Computed values

When H$_2$PO$_4$⁻-assisted hydrolysis of the Si–N bond in Si(NH$_2$)$_2$(OH)-NHSiH$_3$ (a silicon nitride cluster model) in aqueous solution (3 extra explicit H2O, [etchant] = 1 M, associative pathway) is calculated with LC-ωPBE-D3(BJ)/SMD//B3LYP-D4 (remark: this method missed its lab check), the ΔG of the reactant complex vs. separated reactants (25 °C) is 0.9 kJ/mol, the G$_{rel}$ of the 1st TS (forming Si–O bond, 25 °C, zero at separated reactants) is 20.9 kJ/mol, the Gibbs free energy of the first intermediate (adduct) relative to the separated reactants at 25 °C is -36.8 kJ/mol, the free energy of the second transition state (2 hydrogen transfers) with respect to the isolated reactants at 25 °C is -4.7 kJ/mol, the Gibbs free energy of the second intermediate (adduct) relative to the separated reactants at 25 °C is -45.0 kJ/mol and the ΔG(TS3, Si–O formation) vs. separated reactants at 25 °C is -4.8 kJ/mol. When a Ga atom (neighbours O at 1.81, 1.85, 1.91 and 1.98 Å; nearest metal Zn at 2.95 Å; 2.09 Å from the defect) at an O vacancy (charge +1; the missing O was bonded to 2 Ga and 1 Zn; nearest metals Ga at 1.8 Å, Ga at 2.1 Å, Zn at 2.4 Å, Ga at 2.8 Å and Ga at 3.2 Å) in amorphous GaZnO_x (Ga/Zn = 5/1) is calculated with r2SCAN meta-GGA (remark: not checked against measurements; a learned potential made the glass; this method's Ga and In couplings were 30 to 70% too small in two measured radicals; the isotropic part lacks core polarization; this form is never the stable one in HSE06), the ⁶⁹Ga isotropic hyperfine coupling constant is 173 MHz, the smallest-magnitude principal value of the ⁶⁹Ga hyperfine tensor is 167 MHz, the intermediate-magnitude ⁶⁹Ga A-tensor principal component is 168 MHz and the largest-magnitude principal value of the ⁶⁹Ga hyperfine tensor is 184 MHz.